* GaAs in F-43m, Zn on Ga's site at the coherent twin boundary on (111), a rotation twin, charge -1: HSE06 on r2SCAN geometries (VASP) (remark: not checked against measurements; uncertain by about 0.005 eV from the potential step across the fault) dopant segregation energy at the site closest to the fault plane, taken from the side of the polar fault with the lower dopant energy, negative values meaning segregation is favored 0.002 eV, dopant segregation energy at the most favorable site near the fault, taken from the side of the polar fault with the lower dopant energy, negative values meaning segregation is favored 0.000 eV
* Si2H6_ads + Cl_ads → SiH3SiH2_ads + HCl_ads over IrSi(011) with Si termination (cell axes b < a < c): harmonic transition-state theory on RPBE//rev-vdW-DF2 (remark: an adsorbate has partly split) lg(k_rev/s⁻¹) at 300 °C, site-normalised, unit coverages -0.9
* Ru(0001) (one adatom), reaction Ru(CO)* + CO(g) → Ru(CO)2* at the added Ru atom (originally bonded to 3 Ru), 1.57 nm² slab cell: rev-vdW-DF2//r2SCAN+rVV10 (remark: not checked against measurements; a state may be metastable; its electronic state is in doubt) ligand uptake energy (negative = exothermic) -1.75 eV
* the gas-phase dissociative electron attachment e⁻ + PO2 → PO + O⁻: B2GP-PLYP-D3(BJ)//ωB97X-D3(BJ) (remark: not checked against measurements) thermochemical onset at 0 K 3.73 eV
* InGaZnO4 (amorphous, quench rate = 270 K/ps), O atom (bonded to 2 In and 1 Zn; 2.81 Å from the defect) at interstitial H (charge +1; as a hydroxyl; nearest metals Ga at 2.3 Å, Ga at 2.7 Å, Zn at 2.7 Å, In at 2.8 Å and Zn at 3.0 Å): LAK on r2SCAN geometries (remark: such values missed their lab check; a learned potential made the glass) ¹⁷O quadrupolar coupling constant C_Q 4.52 MHz
* amorphous In-Ga-Zn oxide (In:Ga:Zn = 10:1:1), O atom (bonded to 2 In and 1 Ga; 2.98 Å from the defect) at an O vacancy holding one H (charge -1; as H on metal; the missing O was bonded to 3 In; nearest metals In at 2.1 Å, In at 2.1 Å, In at 3.1 Å, In at 3.6 Å and Ga at 3.7 Å): LAK on r2SCAN geometries (remark: such values missed their lab check; a learned potential made the glass; it may ionize in a larger cell; metals trap two of the electrons, and in HSE06 such forms are almost never as stable as charge +1; includes a lasting rearrangement of the glass) ¹⁷O quadrupolar coupling constant C_Q 4.16 MHz
* orthorhombic RhSi in Pnma, #62, substitutional O (O_Si) in the off-centre configuration: r2SCAN meta-GGA ΔV_rel, 192-site supercell 0.7 Å3, separation between the defect atom and its nearest Si neighbour 1.80 Å, Δr(O), displacement of the defect atom from the site centre 1.00 Å, QTAIM charge of the O defect atom -1.47 e
* clean (001) face of TiSi2 in the C54 structure, Cl atom (in Cl3Si; bonded to Si) of reacted SiCl4 (split into Cl3Si (on Si and Ti) and Cl (on Ti)), adsorbate coverage of 0.64 per nm²: r2SCAN+rVV10 (remark: the thin slab distorts; the surface is metastable, as it has a lower form; other products may be lower) interatomic distance between bonded Cl and Si atoms 2.05 Å, vertical offset Δz from the highest non-H atom of the pre-adsorption surface 3.8 Å
* amorphous gallium zinc oxide (1:1 Ga:Zn) with one O replaced by N, O site originally coordinated by two Ga at 1.84 and 1.86 Å and one Zn at 1.94 Å: HSE06 hybrid DFT (remark: a learned potential made the glass; not checked against measurements, and a related check on crystals missed; a single hole may be bound too weakly; one site in one model) effective electron–electron correlation energy U 0.63 eV
* SiO2-capped Si0.75Ge0.25(001) pseudomorphically strained to silicon, Si vacancy (charge -2; 4.8 Å into the Si0.75Ge0.25 from the interface; nearest its centre are Ge at 1.8 Å, Si at 2.1 Å and Si at 2.1 Å) in a stack: PBEsol on HSE06 geometries (remark: atoms' shifts narrowly missed their lab check; one small model of the interface; the alloy is an ordered stand-in) initial-state contribution to the defect-induced Ge 2p binding-energy shift of an atom 3.9 Å from the defect's center -0.78 eV, initial-state contribution to the defect-induced Ge 2p binding-energy shift of an atom 4.0 Å from the defect's center -0.47 eV, initial-state contribution to the defect-induced Si 2p binding-energy shift of an atom 4.0 Å from the defect's center -0.60 eV, initial-state contribution to the defect-induced Si 2p binding-energy shift of an atom 4.1 Å from the defect's center -0.79 eV
* CsCl-type RuAl bicrystal with Cu-for-Ru substitution at its Σ5 (310)[001] symmetric tilt boundary, solute coverage 3.55 atoms/nm²: r2SCAN + Landauer transport (remark: this method missed its lab check on pure metals' clean boundaries; the solute hardly binds there; the solute's site lies off the boundary plane; may not be converged) additional specific resistance due to the solute -0.27 fΩ m², area-specific resistance 2.13 fΩ m², average probability of electron reflection 73.6 %, area-normalised Landauer conductance, G/A 0.3458 ×10¹⁵ S/m²
* the reaction N2H4* → 2 NH2* on Mo(110) precovered with 1.7 (Cp) per nm², 1.75 nm² cell: rev-vdW-DF2 (remark: this method missed its lab check on clean surfaces' barriers; the clean surface's cell may differ in width) change in transition-state energy from the clean surface, with both energies relative to the gas 0.25 eV